Calculated properties

Compound	Space group	Theory	Result
Ba4GeAt4	C2/m	r2SCAN+rVV10	germanium electric field gradient (V_zz) 1.64 ×10²¹ V/m²; (V_xx − V_yy)/V_zz at the Ge site 0.07; magnitude of e²qQ/h at the Ge site 7.77 MHz; highest ν_NQR(Ge) 1.29 MHz
LaAu5S4	P-1	DFT (r2SCAN)	number of electrons in occupied 5d states per La atom 1.6; number of electrons in occupied 4f states per La atom 0.2; mean energy of the filled lanthanum 4f states measured from the valence band edge -1.91 eV; number of electrons in occupied 5d states per Au atom 9.6; mean energy of the filled gold 5d states measured from the valence band edge -3.62 eV; number of electrons in occupied 3p states per S atom 4.7
Y3NiZn	Fmmm	DFT (r2SCAN)	DOS at the Fermi level 0.78 per eV per atom
Sr6Rh2Pt	P-31m	DFT (r2SCAN)	Sr 4d projected DOS at the Fermi level (states/eV per Sr atom) 0.40; Rh 4d projected DOS at the Fermi level (states/eV per Rh atom) 0.16; Pt 5d projected DOS at the Fermi level (states/eV per Pt atom) 0.045